First-principles data

cubic Si (#227), zirconium on the silicon site at the undissociated screw dislocation, Burgers vector 1/2⟨110⟩, line along ⟨110⟩, core structure: glide set, reconstructed with a double period, one defect per 15.4 Å of line; r²SCAN (remark: this method missed its lab check); defect–dislocation interaction energy, attraction counted as positive, Fermi energy 0.21 eV above the valence band edge 1.89 eV; defect–dislocation interaction energy, attraction counted as positive, Fermi energy 0.57 eV above the valence band edge 1.89 eV